Computed values

Task: estimate the DFT-r2SCAN result for SnRh4Hf2Mg [R-3m].
Answer: magnitude of the Rh spin magnetic moment with spin-orbit coupling 0.00 μ_B and net spin magnetisation including spin-orbit coupling 0.00 μB per formula unit

Q: What does r2SCAN+rVV10 give for Na2FeSnS4 [I-4]?
A: The magnitude of the Fe spin magnetic moment with spin-orbit coupling is 3.30 μ_B and the net spin magnetisation including spin-orbit coupling is 4.00 μB per formula unit.

Q: What does r2SCAN+U give for AlCoFrF6 [Imma]?
A: The magnitude of the Co spin magnetic moment with spin-orbit coupling is 2.63 μ_B.

Q: What does r2SCAN+U give for UCs2OCl5 [I4mm]?
A: The magnitude of the U spin magnetic moment with spin-orbit coupling is 0.73 μ_B and the net spin magnetisation including spin-orbit coupling is 0.94 μB per formula unit.

Task: estimate the DFT-r2SCAN result for PtFeSc2C [P4/mmm].
Answer: magnitude of the Fe spin magnetic moment with spin-orbit coupling 1.90 μ_B

Task: estimate the DFT-r2SCAN result for Np3CaK4O12 [Im-3m].
Answer: magnitude of the Np spin magnetic moment with spin-orbit coupling 0.89 μ_B

Q: What does r2SCAN+rVV10 give for PuY2Rb3Te6 [C2/m]?
A: The magnitude of the Pu spin magnetic moment with spin-orbit coupling is 4.79 μ_B.

Task: estimate the DFT-r2SCAN result for ZnPtNi2 [I-4m2].
Answer: magnitude of the Pt spin magnetic moment with spin-orbit coupling 0.19 μ_B and net spin magnetisation including spin-orbit coupling 1.49 μB per formula unit